Simulation summary

tetragonal Sc₃Ga₂N₅ (space group I4̄m2) / vdW-DF / computed energy gap 2.23 eV
alpha-PbO (space group P4/nmm), -2% uniaxial strain along [110] / PBE0-1/3 / computed energy gap 2.88 eV; vs experiment: unstrained PbO (α-PbO litharge, tetragonal, P4/nmm): band gap = 1.92 eV
monoclinic C₈H₁₀ (space group P2₁/c), pressurized to 3 GPa / LDA / computed energy gap 3.95 eV
orthorhombic hafnium triselenide (HfSe₃) (space group Cmcm) / rev-vdW-DF2 / computed energy gap 0.00 eV; vs experiment: HfSe3 (ZrSe3 type, P21/m): optical gap = 1.02 eV (diffuse reflectance spectroscopy)
LaSH (space group P-6m2) / SCAN+rVV10 / computed energy gap 2.45 eV
IrNi6 (space group R-3m) / PBEsol / computed energy gap 0.00 eV
monoclinic Sc₂TaC₂ (space group C2/c) / r2SCAN+SOC / computed energy gap 0.00 eV
orthorhombic C₂N₂Se₃ (space group Pnma), in the C₂N₂S₃ lattice / HSE06+D3(BJ) / computed energy gap 2.79 eV
tetragonal NbNi₂Al₅ (space group I4/mmm) / HSE06 / computed energy gap 0.00 eV
trigonal Re₂SSe₃ (space group P3m1) / TASK / computed energy gap 0.00 eV
cubic TaFe₄Cd (space group F4̄3m) / TPSS / computed energy gap 0.00 eV
tetragonal SnCd₃Se₄ (space group I4/mmm) / HSE06 / computed energy gap 0.00 eV